Calculated properties

[r²SCAN+rVV10] Ba2PH (space group P21/c): average volume per atom = 29 Å³ per atom
[r²SCAN + spin-orbit coupling] Mg2Sn2As3P (space group C2): SOC-induced split-off energy of the valence band = 0.25 eV, SOC-induced valence-band spin splitting = 1 meV, valence-band spin-splitting strength α_v = 0.16 eV Å, SOC-induced conduction-band spin splitting = 1 meV, k-linear conduction-band spin-splitting coefficient = 0.16 eV Å
[r2SCAN] Fe6CoGe (space group P4/mmm): plasma frequency = 5.25 eV, rms band velocity at the Fermi level = 4.69 ×10⁵ m/s, resistivity–mean free path product (ρλ) = 11.1 ×10⁻¹⁶ Ω m², minimum plasma frequency = 5.15 eV, maximum Drude plasma frequency = 5.42 eV, resistivity scaling figure of merit ρλ for the best axis = 11.0 ×10⁻¹⁶ Ω m²
[r2SCAN] Ir2CuZn8 (space group Immm, orthorhombic): reflectance (λ = 450 nm) = 56 %, reflectance (λ = 550 nm) = 58 %, reflectance (λ = 633 nm) = 62 %, reflectance (λ = 650 nm) = 63 %
[r2SCAN] Li2Zn(CO3)2 (space group R-3, rhombohedral): magnitude of the Zn quadrupole coupling constant = 4.31 MHz, frequency of the uppermost Zn NQR line = 1.29 MHz, zz component of the C electric-field-gradient tensor in its principal axis system = 3.08 ×10²¹ V/m², η_Q(C) = 0.00, zz component of the O electric-field-gradient tensor in its principal axis system = 12.4 ×10²¹ V/m², η_Q(O) = 0.98
[r²SCAN+rVV10] K2HfSnS4 (space group P2/m, monoclinic): formation enthalpy = -1.4 eV/atom
[r²SCAN+rVV10] Y4GeSiTe2 (space group P2/m, monoclinic): formation enthalpy = -1.4 eV/atom
[r2SCAN] ScZr5Au6 (space group Cm, monoclinic): 3d orbital population per Sc atom (occupied states) = 1.9, centroid of the occupied Sc 3d PDOS (E_F = 0) = -2.68 eV, 4d orbital population per Zr atom (occupied states) = 3.1, centroid of the occupied Zr 4d PDOS (E_F = 0) = -2.15 eV, 5d orbital population per Au atom (occupied states) = 9.5, centroid of the occupied Au 5d PDOS (E_F = 0) = -5.32 eV
[r²SCAN+rVV10] Ba6Sb2AsSe (space group P21/c, monoclinic): net spin moment = 0.1 μB per atom
[r2SCAN] Y6RhO12 (space group R-3, rhombohedral): conduction-band density-of-states effective mass = 13 m0, conduction band effective density of states N_c at room temperature = 1.2e+21 per cm³, energy separation to the next conduction band of the same spin = 0.00 eV, m_h* = 8.2 m0, valence-band density-of-states effective mass = 16 m0, effective density of states at the valence band edge at room temperature = 1.6e+21 per cm³
[r²SCAN+rVV10] C12H12CuN2O6 (space group Cc): formation enthalpy = -0.4 eV/atom
[r2SCAN] SrZnGa3 (space group I4mm, tetragonal): formation enthalpy = -0.4 eV/atom